DFT results

## MgZnSe2 [P-4m2], Si on Se's site, an ordered alloy
r2SCAN+rVV10 with HSE06 band edges results
remark: such peaks were too low in GaN
PL peak position for radiative hole capture by the -1 charge state: 1.29 eV

## ZrC [Fm-3m, #225], Sb diffusion by exchange with a vacancy, occupying the C lattice site, associated with a missing C atom
RPBE on r2SCAN geometries results
remark: the same calculation in r2SCAN missed its lab check
activation energy for diffusion with a frozen-in vacancy concentration: 2.93 eV

## Ni3Sn4 [C2/m, #12], Ni3Sn4-type structure, axes b < c < a, β = 105°, in shear on (100) along [010], other stresses relaxed
r²SCAN results
lowest phonon frequency at 24.5% shear strain (small-supercell wavevectors, translational modes excluded, negative if imaginary): -0.20 THz

## reactant complex of the gas-phase oxidative addition Ru(PhEt) + SiHCl3 → RuH(SiCl3)(PhEt), triplet; PhEt: ethylbenzene
PBE0-D3(BJ)//ωB97X-D3(BJ) (ωB97X-V for some structures) results
remark: not checked against measurements
H(298 K) − ΣH(free reactants, 298 K): -19.7 kJ mol⁻¹

## Si, Ge-Li pair (Ge_Si–Li_i), charge +1, C3v symmetry, atom: the defect's Li, with 1 Ge and 9 Si as neighbours
r²SCAN results
Einstein frequency along the stiffest axis (all other atoms fixed): 401 cm⁻¹
Einstein wavenumber along the intermediate principal axis (all other atoms fixed): 392 cm⁻¹
Einstein wavenumber along the softest principal axis (all other atoms fixed): 391 cm⁻¹
largest wavenumber from the one-atom partial Hessian (rest of the 64-site supercell frozen, one k-point): 403 cm⁻¹

## amorphous HfO2 surface with 6.7 OH per square nanometre, one impact of a neutral 25 eV Ar atom, perpendicular impact, aimed 1.81 Å laterally from a H atom 0.8 Å beneath the top and 1.95 Å from an O atom 1.2 Å beneath the top, 0 K slab, at the instant of greatest force on the projectile
RPBE on r2SCAN geometries results
remark: not checked against measurements; one trajectory, not a mean; a learned potential made the glass
P.E. w.r.t. the resting slab and a non-interacting projectile: 14.08 eV

## transition state in the aqueous cleavage of the Si-N bond of Si(SiH3)3-NHSiH3 (a cluster model of silicon-rich nitride) by water (helped by H3PO4), 3 further explicit waters, etchant at 1 mol/L, direct path with no adduct; at this point: Si-O forms, Si-N breaks and H transfer
ωB97M-V/SMD//B3LYP-D4 results
Si(central)–N(leaving) Wiberg index: 0.22
intrinsic atomic orbital partial charge on the central silicon atom: 0.40 e
charge of the departing N atom in the intrinsic atomic orbital basis: -0.98 e
WBI of the forming Si–O bond: 0.48

## Q³ α-cristobalite SiO2(101) surface (4.9 SiOH nm⁻²), band of the Si-O stretch of OH bonded to Si (mixed with the bend of OH bonded to Si; motion of the slab's own bonds; the lower in wavenumber of 2 such; one mode per cell) at the reacting site before the step O-HfCl3* + Me2NNH2 → O-HfCl2(NHNMe2)* + HCl (earlier: HfCl4 binds at O-H and loses Cl as HCl), cell covering 1.6 square nanometres
GGA-PBEsol results
remark: not checked against measurements; rough, from few k-points
infrared band strength per cell, summed over the two in-plane axes: 240 km/mol

## adsorbate-free GaN(10-10), reaction Ga(CH3)3(g) → Ga(CH3)2* + CH3* (dissociative adsorption; Ga(CH3)2 goes to the N atom and CH3 to the B atom) at two bonded surface atoms (bare B and bare N), cell cross-section 1.32 nm² parallel to the surface
r2SCAN+rVV10 results
transition-state Bader charge of the reacting B atom: 2.13 e
transition-state Bader charge of the reacting N atom: -1.90 e
transition-state Bader charge of the reacting Ga atom: 1.41 e
transition-state Bader charge of the reacting C atom: -0.54 e

## (0001) face of alpha-phase Al2O3, hydroxylated to 5.1 terminally bound and 5.1 bridge-bonded OH per nm², C atom (in C3H9Si; bonded to 3 H and Si; one of 3 alike) of reacted SiMe3Cl (split into C3H9Si (on O) and Cl (on Al)), adsorbed at an areal density of 0.73/nm²
r2SCAN ΔSCF on r2SCAN+rVV10 geometries results
remark: not checked against measurements; other products may be lower
C 1s photoelectron line shift in binding energy, with C coordinated to 3 H and one Si in TMCS vapor set to zero: 0.31 eV
ΔE_IS(C 1s) relative to C bonded to 3 H and Si in gaseous SiMe3Cl: 1.03 eV
screening contribution to the C 1s binding-energy shift relative to C bonded to 3 H and Si in chlorotrimethylsilane vapour: -0.72 eV

## molybdenum (211) surface, bare before adsorption, with 6.2 × 10¹⁴ Br atoms/cm² adsorbed, simulation cell with a 0.97 nm² cross-section parallel to the surface
r2SCAN+rVV10 results
remark: from a provisional projection; r2SCAN+rVV10's magnetism here may be an artefact
mean Br-Mo ICOHP for added Br bonded to 2 Mo: -2.49 eV
ICOBI_avg (Br–Mo) for added Br with 2 Br–Mo bonds: 0.40

## hydroxylated ZnO (wurtzite) (0001), 5.6 bridging OH/nm^2, reaction O-H* + InMe2(dmp) → O-InMe(dmp)* + CH4 (first ligand exchange; dmp = 3-dimethylaminopropyl), cell cross-section 1.08 nm² parallel to the surface
r2SCAN+rVV10 results
remark: this method missed its lab check on barriers; the polar slab has an unscreened field
forward barrier from an intermediate state: 0.98 eV
E_TS relative to separated reactants: -0.90 eV
E_a,rev (from adsorbed products): 1.10 eV

## bixbyite In2O3 [Ia-3], Ir on In's site, charge +3, spin 3/2, on the In site with 6 O at a mean 2.18 Å, about S6 symmetry, nucleus: In with 6 O at 2.16 to 2.24 Å, 5.08 Å from the atom with the most spin, mean of 6 alike
HSE results
remark: the isotropic part lacks core polarization
isotropic part of the ¹¹⁵In hyperfine interaction: -3.96 MHz
¹¹⁵In anisotropic HF coupling A_aniso (A∥ = A_iso + 2A_aniso): 0.10 MHz

## SiH3CH3 adsorbed on Si-terminated MnP-type RhSi(011) (axes b < a < c) precovered with 4.4 CH2CHCH2 per nm², 1.58 nm² of surface per periodic cell
rev-vdW-DF2 results
remark: this method missed its lab check on clean surfaces
chemisorption or physisorption energy (negative if bound): -0.30 eV

## one P atom on free-standing monolayer h-BN with a four-atom hole (one N and its three neighbours) whose 6 rim atoms are replaced by O, TS geometry for crossing the membrane
r2SCAN+rVV10 results
ω_max of the guest (harmonic, fixed sheet): 224 cm⁻¹
harmonic frequency of the adsorbate's 2nd highest mode (frozen substrate): 206 cm⁻¹
partial-Hessian harmonic wavenumber of the guest, 3rd highest mode, imaginary reported as negative: -110 cm⁻¹

## TaN [P-62m], B trapped at a vacancy of Ta, the lowest of the inequivalent Ta sites, B next to 2 N
r²SCAN results
minimum B-N distance: 1.55 angstrom
d(B–V_Ta) with the vacancy at the nearest ideal Ta site: 0.88 angstrom